N on O's site near the interface of SiO2 on Si(001), 0.5 Å into the amorphous SiO2 from interface 2, at a site bonded to 2 Si by r2SCAN meta-GGA (remark: one site in one model; one charge is only metastable; includes a wider rearrangement of the stack; the same calculation in HSE06 missed its lab check) => energy of the +1/0 charge transition level above the valence-band maximum of silicon -1.32 eV
Si₂N₂O/Si(001) interface with a nearby nitrogen vacancy, 1.4 Å into the amorphous Si2N2O from interface 1, at a site bonded to 3 Si by HISS (remark: one site in one model; one charge is only metastable; the same calculation in HSE06 missed its lab check) => energy of the +1/0 charge transition level above the valence-band maximum of silicon 1.99 eV